First-principles data

N in-diffusion at Ni/Si-terminated NiSi(111), axes b < a < c, 1.3 N atoms/nm², from its most stable site up to 2.15 Å deep to that 2.15 to 4.3 Å deep | rev-vdW-DF2 + harmonic transition-state theory (remark: not checked against measurements; a whole plane shifted sideways, so it may depend on the slab's size) | log₁₀(k/s⁻¹) at 200 °C 0.9 | log₁₀(k/s⁻¹) at 300 °C 3.1 | log₁₀(k/s⁻¹) at 400 °C 4.6